Calculated properties

Compound & Case & Functional & Remark & Ti 2p core-level shift relative to the same atom in the defect-free structure [eV] \\
\hline
a-HfO2 between two TiN(001) contacts (5.2 extra O/nm²) & Ti atom (bonded to 5 N at 1.97 to 2.14 Å; 2.3 Å from the defect's centre; in the electrode's outer plane) at an O vacancy (2.1 Å into the amorphous HfO2 from the electrode's outer plane) in a stack & LAK ΔSCF on r²SCAN geometries & atoms' shifts narrowly missed their lab check; one small model of the interface; the stack has a lower, rebuilt form; includes a wider rearrangement of the stack; atoms move off their sites & -0.69 \\